| formula | symmetry | case | method | remark | result |
|---|---|---|---|---|---|
| GeSiN2O | Cm | -1.5% biaxial strain in the (001) plane, other dimensions held | GGA-PBEsol | doubtful | hole mass (harmonic mean over directions) 3.617 m_e |
| orthorhombic NaLaZr2O6 | Pmma | (010) biaxial strain, ε = +3.6% | r²SCAN | doubtful | hole mass (harmonic mean over directions) 4.618 m_e |
| trigonal MoSSe | P3m1 | (0001) biaxial strain, ε = +1.5% | PBE+D3(BJ) | - | hole mass (harmonic mean over directions) 0.766 m_e; energy relative to the unstrained cell 5.977 meV/atom; mean in-plane stress, positive in tension 3.560 GPa |
| orthorhombic Pb3HfZr2S9 | Cmmm | - | GGA-PBE | doubtful | hole mass (harmonic mean over directions) 0.798 m_e |